LDA run on Li2ClF (P4/mmm, #123) (remark: doubtful: it includes the strain energy of another functional's geometry) finished: formation energy referenced to the Fm-3m phases of LiF and LiCl = 195.4 meV/atom